{"formula": "α-cristobalite SiO2(101) with 4.9 Q³ silanols/nm²", "case": "Ru atom (in C7H9O3Ru; bonded to 3 C, and to 2 O of the surface) of the adsorbed product of the step O-Ru(EtCp)* + O3 → O-Ru(EtCpO3)* (earlier: Ru(EtCp)(dmpd) binds at O-H and loses dmpd as Hdmpd; dmpd = 2,4-dimethylpentadienyl), coverage = 0.61/nm2", "xc": "PBEsol ΔSCF on r2SCAN+rVV10 geometries", "remark": "not checked against measurements; the product may have lower forms; about the mean of a spin-split line; less sure for a transition metal in a compound", "core-level Ru 3d5/2 binding-energy shift (relative to Ru bonded to 10 C in gaseous Ru(EtCp)(dmpd)) [eV]": 0.83}
{"formula": "a-Si3N4 with 4.3 NH2/nm² and 4.3 NH/nm²", "case": "Ru atom (in a molecule with no bond to the surface; bonded to 10 C) of intact adsorbed Ru(EtCp)2, coverage = 0.86/nm2", "xc": "HSE06 ΔSCF on r2SCAN+rVV10 geometries", "remark": "not checked against measurements; one small patch, and a learned potential made the glass; the surface is metastable, as it has a lower form; less sure for a transition metal in a compound", "core-level Ru 3d5/2 binding-energy shift (relative to Ru bonded to 10 C in gaseous Ru(EtCp)2) [eV]": -0.87}